Computed values

Calculations on Nb incorporated on the Al sublattice (Nb_Al) in rhombohedral lanthanum aluminium oxide (R-3c, No. 167) with DD-RSH-CAM yield a distance from the Nb atom to its nearest neighbour, O (charge +2) of 1.94 Å, a displacement of the Nb atom from the lattice site (charge +2) of 0.00 Å, a distance from the Nb atom to its nearest neighbour, O (charge +1) of 1.99 Å, a displacement of the Nb atom from the lattice site (charge +1) of 0.00 Å, a distance from the Nb atom to its nearest neighbour, O (charge 0) of 2.03 Å and a displacement of the Nb atom from the lattice site (charge 0) of 0.00 Å.
With rev-vdW-DF2, we obtain for MoO2(ads) → MoO(ads) + O(ads) on Si-terminated Mo5Si3(110) (remark: the saddle has no imaginary mode on a rigid slab) a Mo-O distance in the transition state (breaking bond) of 3.18 Å, a net Bader charge on the adsorbate in the transition state of -0.71 e and a zero-point correction to the forward barrier of -0.01 eV.
Calculations on the band of the scissor of SH2 bonded to Zn (3 modes per cell) at the reacting site after the step S-H* + MoO2Cl2 → S-MoO2Cl* + HCl on zinc-blende ZnS(110), with one H2S for each top Zn, a third of them split into SH and H (1.2 nm² cell) with r2SCAN+rVV10 (remark: the product may have lower forms) yield a harmonic wavenumber of the band's lowest mode of 1154 cm-1 and a harmonic wavenumber of the band's highest mode of 1170 cm-1.
Calculations on the Si dangling bond with one O and two C back-bonds close to the interface between a SiO2 overlayer and 3C-SiC(001) (0.8 Å into the 3C-SiC from interface 1, total charge 0, reaction: Si• + H2O → Si-OH + H) with LC-ωPBE (remark: one path at one site in one model; the bonds that change differ from those named; a higher saddle may be missing; not checked against measurements) yield an energy of the transition state relative to the neutral dangling bond alone and H2O in the gas of 2.49 eV.
With rev-vdW-DF2, we obtain for an ordered monolayer of the thiol C6H5F9S (R-SH → RS* + H*, R = 1H,1H,2H,2H-perfluorohexyl, H* on a surface anion) on unpassivated (110) face of rutile-structured TiO2 (remark: not checked against measurements; sensitive to the slab's thickness; a small difference, which magnifies errors; at one density or more, protons moved, so the layer isn't quite the equation's product) a reaction energy per added molecule (on going from 2.61 to 3.49 per nm², negative if favourable) of -1.4 eV.
Calculations on interstitial S diffusion in hexagonal tantalum(III) nitride (P-62m, No. 189) (S on the N site with that atom kicked out in the ground state, along the fastest diffusion direction, [001]) with r2SCAN+rVV10 + harmonic transition-state theory on rescaled r2SCAN geometries and vibrations (remark: not checked against measurements; the small cell strains the interstitial, raising its energy; the small cell strains the saddle, raising its energy; one saddle of the network is mostly a move of host atoms, with an assumed prefactor; a lower path may have been missed; most of the impurity would be trapped at vacancies, so a measured diffusivity would be lower) yield a log10 of the diffusivity in m²/s (100 °C) of -70.7, a log10 of the diffusivity in m²/s (400 °C) of -42.4, a log10 of the diffusivity in m²/s (800 °C) of -29.3, an activation energy of diffusion (Arrhenius slope at 400 °C) of 4.69 eV and a log10 of the diffusion prefactor D0 in m²/s (400 °C) of -7.3.
With r2SCAN+rVV10, we obtain for one triplet O2 molecule in amorphous phase of MgSiO3 (at rest in the deepest energy well of a single cell, centered 2.73 Å from the closest atom of the undisturbed matrix, with a closest contact of 2.68 Å between O and Mg) (remark: a learned potential made the glass; the search can miss sites where the gas takes an electron or reacts) a Bader charge of the molecule of -0.07 e, a share of the free molecule's spin that stays on it of 0.97, a bond length in the molecule of 1.227 Å, a largest displacement of an atom of the glass of 0.08 Å and a strain energy of the glass of 0.03 eV.
Calculations on the gas-phase ion-pair formation e⁻ + NbF4(OtBu) → NbF4⁻ + OtBu⁺ (rearranged) + e⁻ with r2SCAN-D4//ωB97X-D3(BJ) (remark: not checked against measurements) yield a thermochemical threshold energy at 0 K of 8.74 eV.
Calculations on the cleavage of adsorbed RuCl4 to adsorbed RuCl3 plus adsorbed Cl on Ru/Si-terminated CsCl-type RuSi(110) precovered to 7.2 CH3 per nm² (0.97 nm² of surface per periodic cell) with r2SCAN+rVV10//rev-vdW-DF2 (remark: the same calculation in rev-vdW-DF2 missed its lab check on clean surfaces' barriers; the saddle has no imaginary mode on a rigid slab; the surface itself rearranges; the layer rearranges into a higher form than its reference, and a lower one may exist; may be bound too weakly, as this method favours another spin) yield an energy of the transition state relative to the gas-phase reactant of -1.45 eV and an energy of the transition state less that on the clean surface, both relative to the gas of 2.81 eV.
With r2SCAN molecular dynamics, we obtain for a recoiling Sb atom in Sb2Te3 (tetradymite structure, bonded to 6 Te, 140-atom cell at 0 K, at r2SCAN+rVV10's lattice, kicked along [-1 0.39 0.61 0.14], 19° from pointing at a bonded neighbour, on a line that passes 1.0 Å from the Te atom 2.8 Å ahead, one trajectory after a recoil of 27.1 eV) a number of vacant Sb sites left of 0.00, a number of vacant Te sites left of 1, a number of atoms left out of place (interstitial, shifted or on another element's site) of 4, a number of atoms that took a like atom's site of 0.00 and a final distance of the struck atom from its site of 5.4 Å.
With r2SCAN+rVV10, we obtain for one N2 molecule in amorphous Hf2Si2O5N2 (at one cell's lowest site, centred 2.42 Å from the nearest atom of the undisturbed glass, closest contact N to O 2.57 Å) (remark: not checked against measurements; a learned potential made the glass) a solution energy (from the free gas, negative if bound) of 0.26 eV and a zero-point correction to the solution energy of 0.05 eV.
With one-shot HSE06 on r2SCAN+rVV10 orbitals and geometries, we obtain for a free-standing (011) film of 12 cation layers cut from antipolar orthorhombic (Pbca) Hf0.5Zr0.5O2 (indexed on a 10.0 × 5.2 × 5.1 Å cell, Hf and Zr in alternate planes, bare) (remark: not checked against measurements; the k-mesh can miss a band edge) an electron affinity (from the bulk band edge, face with the higher vacuum level) of 1.98 eV and an electron affinity (from the bulk band edge, face with the lower vacuum level) of 1.86 eV.